| Compound | System | Theory | Remark | Principal ¹⁸¹Ta HFCC (lowest in magnitude) [MHz] | Intermediate-magnitude principal value of the ¹⁸¹Ta hyperfine coupling tensor [MHz] | Principal ¹⁸¹Ta hyperfine coupling constant (largest in magnitude) [MHz] |
|---|---|---|---|---|---|---|
| monoclinic hafnium dioxide | complex of tantalum incorporated on the hafnium sublattice and silicon incorporated on the hafnium sublattice, charge 0, spin 1/2, about C1 symmetry, nucleus: Ta with 7 O at 1.97 to 2.24 Å, part of the defect, 4.0 Å from the atom with the most spin | HSE06 | transition-metal guests' couplings missed their lab check; the PAW potential made test molecules' isotropic parts too large; the isotropic part lacks core polarization; in a test radical the isotropic part was over 25% off the all-electron value | -9.16 | -12.3 | -13.1 |